BC8 silicon, (110)-oriented surface, 7.1 Å film, hydrogen-capped / PBE / CBM depth below vacuum: 3.6 eV
zinc germanium nitride in P21/c, monoclinic, (010)-oriented surface, 12.7 Å film / r2SCAN / CBM depth below vacuum: 4.2 eV
rock-salt barium telluride, (110)-oriented surface, 19.7 Å film / HSE06 / CBM depth below vacuum: 2.5 eV; vs measured: BaTe (cubic, Fm-3m): electron affinity = 1.43 eV (298 K)
InGaPAs in P3m1, trigonal, (11-20)-oriented surface, 4.1 Å film / PBEsol / CBM depth below vacuum: 3.8 eV
SnGeO4 in Cmmm, orthorhombic, (010)-oriented surface, 9.8 Å film / PBE+D3(BJ) / CBM depth below vacuum: 6.3 eV
rutile SnO2 in P42/mnm, (001) surface, 9.6 Å film / HSE06@PBE / CBM depth below vacuum: 5.7 eV; vs measured: SnO2 (P42/mnm): electron affinity = 4.9 eV
hafnium titanate, (100)-oriented slab, about 12 Å thick (on the ordered crystal's own axes), with Se for the outermost O / r2SCAN / CBM depth below vacuum: 4.7 eV
GeSi2N4 in P21/m, (010) surface, 5.9 Å film / PBE+D3 / CBM depth below vacuum: 4.4 eV
Bi2Sb2SeTe5 in Cm, (010) surface, 4.3 Å film / PBEsol / CBM depth below vacuum: 3.7 eV
matlockite-type SrFBr in P4/nmm, tetragonal, (100)-oriented surface, 6.3 Å film / HSE06@PBE / CBM depth below vacuum: 1.4 eV
SnSSe in P3m1, trigonal, two-dimensional (2D) nanosheet, 3 layers / PBE+D3(BJ) (remark: doubtful) / CBM depth below vacuum: 5.2 eV
cubic sodium thiophosphate, (001)-oriented surface, 10.4 Å film / PBEsol / CBM depth below vacuum: 3.3 eV
matlockite PbFCl in P4/nmm, (100) surface, 6.0 Å film / PBE / CBM depth below vacuum: 3.1 eV
SnBiSbTe4, two-dimensional (2D) nanosheet / PBE / CBM depth below vacuum: 4.3 eV
GeSi2 in P-3m1, trigonal, (11-20)-oriented surface, 3.9 Å film, hydrogen-capped / LDA / CBM depth below vacuum: 3.1 eV
Al2PCl in Pmn21, orthorhombic, two-dimensional (2D) nanosheet, 2 layers / PBE+D3(BJ) / CBM depth below vacuum: 5.4 eV
CaMgC2N4 in C2/m, monoclinic, (010)-oriented surface, 8.6 Å film / PBE / CBM depth below vacuum: 1.6 eV
CsKSnCl6 in F-43m, cubic, (110)-oriented surface, 3.7 Å film / PBE0@PBE / CBM depth below vacuum: 3.4 eV
strontium hydride bromide in P4/nmm, tetragonal, (100)-oriented surface, 12.5 Å film / PBEsol / CBM depth below vacuum: 1.5 eV
titania(B) in C2/m, monoclinic, (100)-oriented surface, 17.3 Å film / PBE+U / CBM depth below vacuum: 4.3 eV; vs measured: TiO2 (phase not stated): electron affinity = 3.9 eV
beta-GaSe in P63/mmc, sheet, 2 layers / PBEsol+D3(BJ) / CBM depth below vacuum: 3.8 eV; vs measured: GaSe (phase not stated): electron affinity = 3.35 eV
beta-Sn3N4 in P63/m, (0001) surface, 6.9 Å film / BLYP / CBM depth below vacuum: 5.3 eV
Sb2Se2Te, sheet / HSE03 / CBM depth below vacuum: 4.6 eV
Nb3VC2 in P3m1, (11-20) surface, 9.3 Å film / r2SCAN / CBM depth below vacuum: 3.3 eV
Sr3P4 in Fdd2, orthorhombic, (010)-oriented surface, 12.9 Å film / HSE06@PBE / CBM depth below vacuum: 2.0 eV
rock-salt SrO in Fm-3m, (110) surface, 7.2 Å film / PBEsol / CBM depth below vacuum: 1.2 eV; vs measured: SrO (Fm-3m): electron affinity = 1 eV
WMoS4 in Pmma, orthorhombic, two-dimensional (2D) nanosheet, 1 layer / LDA / CBM depth below vacuum: 4.3 eV
CsKF2 in P4/mmm, (110) surface, 8.6 Å film / r2SCAN / CBM depth below vacuum: 0.4 eV
titanium orthosilicate in Pmn21, orthorhombic, (100)-oriented surface, 4.2 Å film / PBEsol / CBM depth below vacuum: 6.0 eV
scotlandite (lead(II) sulfite), (010)-oriented surface, 5.3 Å film / r2SCAN / CBM depth below vacuum: 2.6 eV
ZrO2 in P42/nmc, (100) surface, 9.0 Å film / LDA / CBM depth below vacuum: 2.7 eV; vs measured: ZrO2 (phase not stated): electron affinity = 2.4 eV
BaSeS in Cc, (010) surface, 9.9 Å film / PBE+D3 / CBM depth below vacuum: 3.3 eV